Crystal	Space group	Case	Method	Remark	Result
YZr<sub>4</sub>O<sub>9</sub>	P1	V<sub>O</sub>[0] defect (site 9 of 9), cell size N<sub>atoms</sub> = 28	r²SCAN	-	electronic density of states near the Fermi level (within about 0.4 eV) 0.118 states/eV per atom
Ga<sub>4</sub>Al<sub>3</sub>As<sub>7</sub>	Imm2	P<sub>As</sub> defect (site 4 of 7), 1 of 14 replaced	r²SCAN	-	lattice parameter along the a axis 4.001 Å; unit cell dimension b 4.001 Å; c-axis lattice parameter 39.57 Å; average of the 4 shortest interatomic distances from the doping site 2.388 Å; atomic volume change ΔΩ/Ω<sub>0</sub> -0.828 %
tetragonal strontium hafnate	-	Cu<sub>Hf</sub> defect, 1 of 6 replaced	PBEsol+DMFT	-	max. long-lived d moment (PM state) 0.239 Bohr magnetons; largest equal-time local magnetic moment of any d shell 0.971 Bohr magnetons
LaFe<sub>2</sub>AlO<sub>6</sub>	Imm2	-	HSE	-	volume 10.9 Å3/atom
In<sub>3</sub>Ga<sub>4</sub>PAs<sub>6</sub>	Cm	Zn<sub>Ga</sub> defect (site 3 of 4), 1 of 12 replaced	r²SCAN	-	ΔE<sub>sub</sub> 0.72 eV
MgZnO2	Pna21	(100) surface, 11.3 Å film	PBEsol+D3	-	VBM depth below vacuum 5.47 eV
InAl4P5	I-4	(100) surface, 4.4 Å film	r²SCAN	-	VBM depth below vacuum 5.86 eV
barium azide(010) surface	P2<sub>1</sub>/m	10.8 Å thick	rev-vdW-DF2	-	electron affinity (EA) 1.69 eV
Ba<sub>2</sub>IrO<sub>4</sub>	I4/mmm	-	DFT-LDA	-	electronic density of states near the Fermi level (within about 0.4 eV) 0.497 states/eV per atom
PtAgO<sub>2</sub>	P2/m	Pd<sub>Ag</sub> defect (site 2 of 2), 1 of 6 replaced	HSE	-	calculated largest energy gap near the Fermi level 1.538 eV; calculated occupied-unoccupied gap 1.538 eV; net magnetic moment of the simulation cell (spin only) 1 Bohr magnetons; largest local magnetic moment (spin contribution) 0.668 Bohr magnetons
PrRh2Si2	I4/mmm	(100) surface, 4.0 Å film	GGA-PBEsol	-	net magnetization 0.49 μB/atom
PtNi2	C2/m	Cu substituting for Ni (next to 8 Ni and 4 Pt), 1 in 24	GGA-PBEsol	-	lattice parameter along the a axis 8.092 Å; unit cell dimension b 3.665 Å; c-axis lattice parameter 5.144 Å; average of the 12 shortest interatomic distances from the doping site 2.573 Å; atomic volume change ΔΩ/Ω<sub>0</sub> 0.210 %
titanite-type CaGe2O5	C2/c	Se substituting for Ge (6-fold site), 1 in 8	r²SCAN	-	ΔE<sub>sub</sub> 5.02 eV
Cs<sub>4</sub>RuO<sub>4</sub>(010) surface	C2/m	6.6 Å thick	HSE	-	E<sub>surf</sub> 0.28 J/m²
Nb<sub>3</sub>S<sub>4</sub>	P6<sub>3</sub>/m	Cu<sub>Nb</sub> defect, 1 of 12 replaced	PBEsol+DMFT	-	max. long-lived d moment (PM state) 0.141 Bohr magnetons; largest equal-time local magnetic moment of any d shell 1.664 Bohr magnetons
SrYAgSe<sub>3</sub>	C2/m	Se<sub>Ag</sub>[0] defect, cell size N<sub>atoms</sub> = 36	DD-RSH-CAM	doubtful: a hybrid seldom loses a moment, so this one has probably kept a false state from its start	net magnetic moment of the simulation cell (spin only) 0.000 Bohr magnetons; largest local magnetic moment (spin contribution) 0.000 Bohr magnetons
Na<sub>4</sub>GaI<sub>5</sub>	C2/m	-	N12	doubtful: it includes the strain energy of another functional's geometry	ΔH<sub>f</sub> -1.01 eV per atom
Ca<sub>2</sub>Pt<sub>3</sub>InGa<sub>4</sub>	P-4m2	V<sub>Ga</sub>[0] defect (site 3 of 3), 30-site supercell, all Δμ = 0 relative to the elemental phases	r2SCAN+SOC	doubtful: it includes the strain energy of another functional's geometry	formation enthalpy 0.73 eV
Cd6S4SeTe	P3m1	neutral Cd vacancy (site 4 of 6), 36-atom cell	HSEsol	doubtful: a missing or small moment may come from starting with too little spin, or none	net magnetic moment of the simulation cell (spin only) 0.000 Bohr magnetons; largest local magnetic moment (spin contribution) 0.000 Bohr magnetons
TiW<sub>2</sub>(110) surface	I4/mmm	11.1 Å thick	TASK	-	vacuum work function 4.51 eV
ScZrRuIr(110) surface	F-43m	6.8 Å thick	r2SCAN+SOC	-	vacuum work function 4.28 eV
SmTl<sub>3</sub>	Pm-3m	-	GGA-PBEsol	-	electronic density of states near the Fermi level (within about 0.2 eV) 3.866 states/eV per atom; mean carrier speed at the Fermi energy 1.107 10⁵ m/s; degree of spin polarisation around E<sub>F</sub> 85.75 %; largest local magnetic moment (spin contribution) 5.731 Bohr magnetons
Co<sub>2</sub>PtNi<sub>3</sub>(0001) surface	R-3m	18.5 Å thick	GGA-PBEsol	-	net magnetization 0.99 μB/atom
Ga<sub>2</sub>AlN<sub>2</sub>As	P3m1	S<sub>As</sub> defect (next to 1 Al and 3 Ga), 12.5% S substitution	GGA-PBEsol	-	electronic density of states near the Fermi level (within about 0.4 eV) 0.138 states/eV per atom